Simulation summary

bare (1-102)-oriented α-Al2O3 substrate, ordered monolayer of the phosphonic acid C12H27O3P (R-PO(OH)2 → RPO3H* + H*, R = dodecyl, H* on a surface anion) by rev-vdW-DF2 (remark: not checked against measurements; a small difference, which magnifies errors; at one density or more, protons moved, so the layer isn't quite the equation's product) → differential reaction energy per molecule from 2.74 to 4.11 molecules/nm² (negative = favorable) -5.0 eV